Task: estimate the transition-state theory on ωB97M-V//r2SCAN+rVV10 result for the reaction O-H* + AlEt3 → O-AlEt2* + C2H6 (AlEt3 = triethylaluminium) on methylated a-SiO2 representing SiOCH, with surface densities of 2.8 nm⁻² for Si-CH3 and 1.4 nm⁻² for OH (in-plane cell area 1.45 nm², pressure of the gas 10 Pa) (remark: r2SCAN+rVV10 missed its lab check on sticking probabilities; one patch of a glass that a learned potential made; the slab may have a lower form).
Answer: log10 of the net turnover frequency in s⁻¹ at 150 °C, neglecting competing reactions 4.4, log10 of the net turnover frequency in s⁻¹ at 250 °C, neglecting competing reactions 4.2, log10 of the net turnover frequency in s⁻¹ at 350 °C, neglecting competing reactions 3.6 and log10 of the net turnover frequency in s⁻¹ at 450 °C, neglecting competing reactions 2.9